First-principles data

amorphous indium gallium zinc oxide with an atomic ratio of In:Ga:Zn = 4:1:1, Zn atom (neighbours O at 1.92, 1.93, 1.97 and 2.13 Å; nearest metal Zn at 3.09 Å; 2.26 Å from the defect) at interstitial H (charge 0; as H on metal; nearest metals Zn at 1.8 Å, Zn at 2.3 Å, Zn at 2.3 Å, Ga at 2.3 Å and Ga at 2.5 Å) / LAK on r2SCAN geometries (remark: a learned potential made the glass; the structure isn't a minimum in HSE06; this form is never the stable one in HSE06) / net s spin on the atom (in its PAW sphere) -0.003 electrons / net p spin on the atom (in its PAW sphere) -0.004 electrons / net d spin on the atom (in its PAW sphere) 0.005 electrons
amorphous InGaZnO4, In atom (neighbours O at 2.08, 2.12, 2.21 and 2.23 Å; nearest metal Zn at 2.84 Å; 1.8 Å from the defect) with the most spin in its sphere at an O vacancy (charge +1; the missing O was bonded to 3 In and 1 Zn; nearest metals In at 1.8 Å, Zn at 1.9 Å, In at 2.5 Å, In at 2.6 Å and Ga at 3.5 Å) / LAK on r2SCAN geometries (remark: a learned potential made the glass; this form is never the stable one in HSE06) / net s spin on the atom (in its PAW sphere) 0.106 electrons / net p spin on the atom (in its PAW sphere) 0.104 electrons / net d spin on the atom (in its PAW sphere) 0.005 electrons
amorphous indium gallium zinc oxide with an atomic ratio of In:Ga:Zn = 3:1:2, O atom (neighbours Zn at 1.97 Å (which has 4 O), Zn at 2.02 Å (5 O), In at 2.13 Å (3 O), Ga at 2.13 Å (5 O); 3.03 Å from the defect) at an O vacancy (charge +1; the missing O was bonded to 1 In, 2 Ga and 1 Zn; nearest metals In at 1.8 Å, Ga at 2.1 Å, Zn at 2.1 Å, Ga at 2.2 Å and In at 3.8 Å) / HSE06 on r2SCAN geometries (remark: a learned potential made the glass; it may ionize in a larger cell; this form is never the stable one in HSE06) / net s spin on the atom (in its PAW sphere) 0.006 electrons / net p spin on the atom (in its PAW sphere) 0.054 electrons
amorphous indium gallium zinc oxide with an atomic ratio of In:Ga:Zn = 1:1:2, In atom (neighbours O at 2.09, 2.10, 2.13, 2.25, 2.33 and 2.56 Å; nearest metal Zn at 3.21 Å; 3.46 Å from the defect) at interstitial H (charge 0; as H on metal; nearest metals Zn at 1.6 Å, Zn at 2.1 Å, Zn at 2.8 Å, Zn at 3.2 Å and In at 3.3 Å) / DFT (r2SCAN) (remark: a learned potential made the glass; the structure isn't a minimum in HSE06; this form is never the stable one in HSE06) / net s spin on the atom (in its PAW sphere) -0.001 electrons / net p spin on the atom (in its PAW sphere) -0.001 electrons / net d spin on the atom (in its PAW sphere) 0.000 electrons
amorphous Ga-Zn-O with Ga:Zn = 1:1, Zn atom (neighbours O at 1.92, 1.98, 2.05 and 2.17 Å; nearest metal Ga at 2.82 Å; 2.34 Å from the defect) at an O vacancy holding one H (charge 0; as H on metal; the missing O was bonded to 1 Ga and 2 Zn; nearest metals Ga at 1.6 Å, Zn at 1.7 Å, Zn at 2.3 Å, Ga at 3.2 Å and Ga at 3.4 Å) / DFT (r2SCAN) (remark: a learned potential made the glass; this form is never the stable one in HSE06) / net s spin on the atom (in its PAW sphere) -0.001 electrons / net p spin on the atom (in its PAW sphere) 0.000 electrons / net d spin on the atom (in its PAW sphere) 0.004 electrons
amorphous In-Ga-O with In:Ga = 1:5, Ga atom (neighbours O at 1.81, 1.85, 1.87 and 1.89 Å; nearest metal Ga at 3.10 Å; 4.29 Å from the defect) at an O vacancy (charge +1; the missing O was bonded to 4 Ga; nearest metals Ga at 1.9 Å, Ga at 2.1 Å, Ga at 2.4 Å, Ga at 2.4 Å and Ga at 3.2 Å) / LAK on r2SCAN geometries (remark: a learned potential made the glass; this form is never the stable one in HSE06) / net s spin on the atom (in its PAW sphere) 0.005 electrons / net p spin on the atom (in its PAW sphere) 0.004 electrons / net d spin on the atom (in its PAW sphere) 0.001 electrons
amorphous indium gallium zinc oxide with an atomic ratio of In:Ga:Zn = 1:3:2, Zn atom (neighbours O at 1.95, 1.97, 2.05 and 2.43 Å; nearest metal Ga at 2.70 Å; 1.87 Å from the defect) at an O vacancy holding one H (charge 0; as H on metal; the missing O was bonded to 2 Ga and 1 Zn; nearest metals Ga at 1.7 Å, Zn at 1.9 Å, Ga at 1.9 Å, Ga at 2.9 Å and Zn at 3.5 Å) / HSE06 on r2SCAN geometries (remark: a learned potential made the glass; this form is never the stable one in HSE06) / net s spin on the atom (in its PAW sphere) 0.039 electrons / net p spin on the atom (in its PAW sphere) 0.050 electrons / net d spin on the atom (in its PAW sphere) 0.016 electrons
amorphous Ga-Zn-O with Ga:Zn = 1:5, Zn atom (neighbours O at 1.93, 1.95, 1.97 and 2.07 Å; nearest metal Zn at 2.77 Å; 2.82 Å from the defect) at an O vacancy (charge +1; the missing O was bonded to 1 Ga and 2 Zn; nearest metals Zn at 1.7 Å, Zn at 1.8 Å, Ga at 2.5 Å, Zn at 2.7 Å and Zn at 2.8 Å) / DFT (r2SCAN) (remark: a learned potential made the glass; this form is never the stable one in HSE06) / net s spin on the atom (in its PAW sphere) -0.003 electrons / net p spin on the atom (in its PAW sphere) -0.002 electrons / net d spin on the atom (in its PAW sphere) 0.010 electrons
amorphous In-Ga-Zn oxide (In:Ga:Zn = 2:1:2), In atom (neighbours O at 2.09, 2.12, 2.19, 2.24, 2.35 and 2.49 Å; nearest metal Zn at 2.97 Å; 4.72 Å from the defect) at an O vacancy (charge +1; the missing O was bonded to 1 In and 2 Ga; nearest metals Ga at 1.6 Å, Ga at 2.0 Å, In at 2.5 Å, Zn at 3.4 Å and Zn at 3.5 Å) / LAK on r2SCAN geometries (remark: a learned potential made the glass; the structure isn't a minimum in HSE06; it may ionize in a larger cell; this form is never the stable one in HSE06) / net s spin on the atom (in its PAW sphere) 0.001 electrons / net p spin on the atom (in its PAW sphere) 0.001 electrons / net d spin on the atom (in its PAW sphere) 0.000 electrons
amorphous Ga-Zn-O with Ga:Zn = 1:2, O atom (neighbours Zn at 1.97 Å (which has 4 O), Zn at 1.98 Å (4 O), Zn at 1.99 Å (5 O), Zn at 2.06 Å (4 O); 2.74 Å from the defect) at an O vacancy (charge +1; the missing O was bonded to 1 Ga and 2 Zn; nearest metals Zn at 1.4 Å, Ga at 1.8 Å, Zn at 3.0 Å, Zn at 3.3 Å and Ga at 3.4 Å) / HSE06 on r2SCAN geometries (remark: a learned potential made the glass; this form is never the stable one in HSE06) / net s spin on the atom (in its PAW sphere) 0.005 electrons / net p spin on the atom (in its PAW sphere) 0.049 electrons
amorphous In-Zn-O with In:Zn = 1:2, Zn atom (neighbours O at 1.93, 1.96 and 2.00 Å; nearest metal Zn at 2.86 Å; 1.95 Å from the defect) at an O vacancy holding one H (charge 0; as H on metal; the missing O was bonded to 1 In and 3 Zn; nearest metals In at 1.9 Å, Zn at 1.9 Å, In at 2.4 Å, In at 2.6 Å and Zn at 3.2 Å) / LAK on r2SCAN geometries (remark: a learned potential made the glass; it may ionize in a larger cell; this form is never the stable one in HSE06) / net s spin on the atom (in its PAW sphere) 0.049 electrons / net p spin on the atom (in its PAW sphere) 0.046 electrons / net d spin on the atom (in its PAW sphere) 0.000 electrons
amorphous In-Ga-Zn oxide (In:Ga:Zn = 1:3:6), O atom (neighbours Zn at 1.87 Å (which has 4 O), Zn at 1.90 Å (3 O), Zn at 1.91 Å (4 O); 2.73 Å from the defect) at an O vacancy (charge +1; the missing O was bonded to 4 Zn; nearest metals Zn at 1.9 Å, Zn at 2.0 Å, Zn at 2.8 Å, Zn at 2.9 Å and Zn at 3.2 Å) / DFT (r2SCAN) (remark: a learned potential made the glass; this form is never the stable one in HSE06) / net s spin on the atom (in its PAW sphere) 0.006 electrons / net p spin on the atom (in its PAW sphere) 0.069 electrons
amorphous indium gallium zinc oxide with an atomic ratio of In:Ga:Zn = 2:1:3, Zn atom (neighbours O at 1.87, 1.88 and 1.96 Å; nearest metal Ga at 2.96 Å; 2.08 Å from the defect) at an O vacancy (charge +1; the missing O was bonded to 2 In and 2 Zn; nearest metals In at 1.9 Å, Zn at 2.1 Å, In at 2.4 Å, Zn at 2.5 Å and Zn at 3.5 Å) / DFT (r2SCAN) (remark: a learned potential made the glass; this form is never the stable one in HSE06) / net s spin on the atom (in its PAW sphere) 0.006 electrons / net p spin on the atom (in its PAW sphere) 0.017 electrons / net d spin on the atom (in its PAW sphere) 0.019 electrons
amorphous In-Zn-O with In:Zn = 1:5, In atom (neighbours O at 2.07, 2.07, 2.09, 2.12 and 2.50 Å; nearest metal Zn at 3.13 Å; 3.57 Å from the defect) at interstitial H (charge 0; as H on metal; nearest metals Zn at 1.7 Å, Zn at 1.7 Å, Zn at 2.6 Å, Zn at 2.8 Å and Zn at 2.9 Å) / DFT (r2SCAN) (remark: a learned potential made the glass; this form is never the stable one in HSE06) / net s spin on the atom (in its PAW sphere) -0.001 electrons / net p spin on the atom (in its PAW sphere) -0.001 electrons / net d spin on the atom (in its PAW sphere) 0.001 electrons
amorphous Ga-Zn-O with Ga:Zn = 5:1, O atom (neighbours Ga at 1.82 Å (which has 4 O), Ga at 1.88 Å (3 O), Zn at 2.18 Å (5 O); 2.97 Å from the defect) at an O vacancy holding one H (charge 0; as H on metal; the missing O was bonded to 3 Ga; nearest metals Ga at 1.5 Å, Ga at 1.8 Å, Ga at 2.1 Å, Ga at 3.2 Å and Ga at 3.7 Å) / HSE06 on r2SCAN geometries (remark: a learned potential made the glass; this form is never the stable one in HSE06) / net s spin on the atom (in its PAW sphere) 0.007 electrons / net p spin on the atom (in its PAW sphere) 0.051 electrons
amorphous indium gallium zinc oxide with an atomic ratio of In:Ga:Zn = 1:1:4, In atom (neighbours O at 2.11, 2.12, 2.13, 2.25 and 2.25 Å; nearest metal Ga at 3.25 Å; 4.98 Å from the defect) at an O vacancy (charge +1; the missing O was bonded to 4 Zn; nearest metals Zn at 1.9 Å, Zn at 1.9 Å, Zn at 2.7 Å, Zn at 2.7 Å and Zn at 3.4 Å) / DFT (r2SCAN) (remark: a learned potential made the glass; it may ionize in a larger cell; this form is never the stable one in HSE06) / net s spin on the atom (in its PAW sphere) 0.003 electrons / net p spin on the atom (in its PAW sphere) 0.002 electrons / net d spin on the atom (in its PAW sphere) 0.000 electrons